First-principles data

[r²SCAN] intermetallic Sr2In3Sn (Cm): volume = 30.3 A^3/atom
[vdW-DF3-opt1] Zn3S2Te (R3m): volume = 22.1 A^3/atom
[r²SCAN] BaSrFe2S6 (barium strontium iron sulfide) (Fm-3m) (remark: doubtful): volume = 20.9 A^3/atom
[GGA-PBEsol] beta-ditantalum nitride: volume = 13.1 A^3/atom